Computed values

## triclinic Ba2 Hf1 Nb1 Te6 (#1)
DFT (r2SCAN) results
calculated density: 5.98 g/cm3
formation energy with respect to competing phases: 63 meV atom⁻¹
energy of cohesion: 4.30 eV/atom
density of states at the Fermi level: 0.16 per eV per atom

## monoclinic Ag5 S3 (#11)
r2SCAN+rVV10 results
mean atomic volume: 22.1 A^3/atom

## SrLaMnRhO6 (R3)
r2SCAN+U results
ΔEf: -2.49 eV/atom

## tetragonal Au4 Pd2 V5 (0 0 1) surface (#139)
DFT (r2SCAN) results
electron work function: 4.63 eV

## BaCa2LaMnFeNb2O12 (Cc)
DFT (r2SCAN) results
B0: 136 GPa

## KInSn4S10 (C2/m)
r2SCAN+rVV10 results
mean atomic volume: 25.2 A^3/atom

## rhombohedral F1 H1 Ni1 O1 (#160)
r2SCAN+U+rVV10 results
remark: the magnetic order is undecided
largest local moment: 1.71 Bohr magnetons
saturation magnetization: 0.00 T
E(lowest non-FM order) − E(FM): 0.0 meV per magnetic atom

## triclinic F1 Fe1 Li1 O4 S1 (#2)
r2SCAN+U results
shear modulus of elasticity: 34 GPa
E: 89 GPa

## CuCr3S5 (Pna21)
DFT (r2SCAN) results
calculated density: 4.14 g/cm3
formation energy with respect to competing phases: 27 meV atom⁻¹
energy of cohesion: 4.14 eV/atom

## MnSnO4 (I41md)
DFT (r2SCAN) results
calculated minimum direct energy gap: 1.53 eV

## cubic Fe4 Sb4 Ta1 Ti3 (#215)
DFT (r2SCAN) results
ΔEf: -0.29 eV/atom

## orthorhombic Mg2 Mn1 O4 V1 (#51), element: V
PBEsol+U+V results
average linear-response Hubbard U: 5.95 eV
linear-response inter-site V averaged over the ligands: 0.77 eV
d-orbital contribution to the valence band maximum from PBEsol+U+V: 55 %

## orthorhombic Bi1 Fe1 Ni2 (#53)
r2SCAN+rVV10 results
ΔEf: -0.06 eV/atom

## rhombohedral Co3 Hf1 Mn3 Ni1 (#166)
OFR2 results
magnetization M: 1.76 μB per atom

## Al2GeSiTe6 (Cm)
r2SCAN+rVV10 results
calculated density: 5.17 g/cm3
formation energy with respect to competing phases: 0 meV atom⁻¹
energy of cohesion: 3.45 eV/atom

## rhombohedral Co1 Fe7 Rh6 (11-20) surface (#148)
DFT (r2SCAN) results
surface energy γ: 2.27 J m-2